{"formula": "EuRhF6", "sg": "No. 2", "xc": "DFT (r2SCAN)", "onset of opposite-spin states below the top of the valence band [eV]": 0.23, "opposite-spin CBM relative to the overall CBM [eV]": 2.39}
{"formula": "KTiTcS3", "sg": "No. 11", "xc": "hybrid DFT (HSE06)", "computed Eg (direct) [eV]": 0.61, "computed fundamental gap including spin–orbit effects [eV]": 0.37, "computed Eg^dir (with SOC) [eV]": 0.61}
{"formula": "CsInBr4", "sg": "No. 62", "xc": "r2SCAN+rVV10", "average Bader volume of Cs [Å^3]": 42.0, "average Bader volume of In [Å^3]": 18.7, "average Bader volume of Br [Å^3]": 43.5}
{"formula": "Zn2TiF8", "sg": "No. 12", "xc": "DFT (r2SCAN)", "volume per atom [Å³/atom]": 11.8}
{"formula": "BiMg2ZrO6", "sg": "R3", "xc": "DFT (r2SCAN)", "minimum Mg–O interatomic distance [Å]": 2.04, "minimum Zr–O interatomic distance [Å]": 2.05, "minimum Bi–O interatomic distance [Å]": 2.20}
{"formula": "BaCu(PO4)Cl", "sg": "No. 19", "xc": "DFT (r2SCAN)", "minimum P–O interatomic distance [Å]": 1.54, "minimum Cu–O interatomic distance [Å]": 1.95, "minimum Ba–O interatomic distance [Å]": 2.68, "minimum Cu–Cl interatomic distance [Å]": 2.79}
{"formula": "VNi9Zn2", "sg": "No. 123", "xc": "DFT (r2SCAN)", "ħω_p (intraband, unscreened) [eV]": 3.06, "minimum unscreened ħω_p over polarizations [eV]": 2.38, "ħω of the lowest plasmon [eV]": 11.51, "plasmonic FOM (−Re ε/Im ε) at 633 nm": 0.55, "solar energy absorption of an opaque layer [%]": 30, "luminous transmittance T_lum for a 10 nm thin film [%]": 15}
{"formula": "Sc2SeS2", "sg": "No. 71", "xc": "hybrid DFT (HSE06)", "computed energy gap [eV]": 2.12}
{"formula": "Ca2RuSn2", "sg": "No. 12", "xc": "DFT (r2SCAN)", "K0 [GPa]": 59}
{"formula": "Fr2MoF6", "sg": "I4/mmm", "xc": "r2SCAN+U", "me* [mₑ]": 21.00}
{"formula": "Ca2Au3Zn6", "sg": "P-62m", "xc": "DFT (r2SCAN)", "K0 [GPa]": 70}
{"formula": "Ta3Mn", "sg": "No. 71", "xc": "DFT (r2SCAN)", "bulk resistivity times mean free path along the axis where the product is largest [×10⁻¹⁶ Ω m²]": 14.9}
{"formula": "RbMnGaF6", "sg": "No. 149", "xc": "r2SCAN+U", "me* (DOS) [mₑ]": 0.37, "NC (300 K) [per cm³]": 5.6e+18, "gap to the next-higher conduction band in the same spin channel [eV]": 3.55, "spin splitting between the conduction band edges [eV]": 0.25, "hole effective mass mp* [mₑ]": 43, "effective hole mass for density of states calculations [mₑ]": 23}
{"formula": "SrScPuO6", "sg": "No. 163", "xc": "DFT (r2SCAN)", "saturation magnetisation μ_0M_s [T]": 0.085}
{"formula": "MnPuCl5", "sg": "No. 15", "xc": "r2SCAN+U+rVV10", "valence-band effective DOS at 300 K [per cm³]": 1.2e+21, "VB1–VB2 splitting in the spin channel of the VBM [eV]": 0.00, "energy spacing ΔE between the α- and β-spin valence-band tops [eV]": 2.39}
{"formula": "Mg2ZrSn", "sg": "P4/mmm", "xc": "DFT (r2SCAN)", "elastic modulus c11 [GPa]": 136, "elastic modulus c12 [GPa]": 59.8, "elastic modulus c13 [GPa]": 35.0, "elastic modulus c33 [GPa]": 132, "elastic modulus c44 [GPa]": 56.8, "elastic modulus c66 [GPa]": 63.7}